DFT results

adsorbate-free Ir (111) facet, surface Ir atom (bonded to 9 Ir, and to N of the adsorbate; 0.2 Å above the adsorbate-free surface's top heavy atom) beside reacted ZrCp(NMe2)3 (split into C9H17N2Zr (on Ir) and C2H6N (on Ir)), adsorption density 0.98 nm⁻² by RPBE ΔSCF on r²SCAN+rVV10 geometries (remark: its lab check passed, but had no case like this; other products may be lower) → BE(Ir 4f7/2) relative to the Fermi edge with single-line experimental calibration 60.91 eV, Ir 4f7/2 binding energy shift relative to the substrate peak 0.10 eV